Calculated properties

Formula; Case; Theory; Remark; Isotropic ²⁹Si hyperfine coupling a [MHz]; Axial ²⁹Si hyperfine coupling b (A∥ = a + 2b) [MHz]
silicon-I; Pd on a lattice site, charge -1, spin 1/2, about C1 symmetry, nucleus: Si with 3 Si at 2.34 to 2.38 Å and 1 Pd at 2.36 Å, 2.36 Å from the atom with the most spin; r²SCAN on HSE06 geometries; "not the lowest state that a search found; the ground state is unsure; rough, as it's sensitive to the k-mesh; the isotropic part lacks core polarization"; -115; -16.0
beta-silicon nitride; B dopant on a Si site, charge 0, spin 1/2, about Cs symmetry, nucleus: Si with 4 N at 1.73 to 1.75 Å, 4.13 Å from the atom with the most spin, mean of 2 alike; HSE06 hybrid DFT; the isotropic part lacks core polarization; 1.20; -0.22
4H-silicon carbide; Si on the C site paired with the C vacancy, 4H polytype, charge +1, spin 1/2, on the quasi-cubic site of C and the quasi-cubic site of C, about C1 symmetry, nucleus: Si with 3 C at 1.85 to 1.89 Å, 3.2 Å from the atom with the most spin; r²SCAN on HSE06 geometries; the isotropic part lacks core polarization; -101; -17.6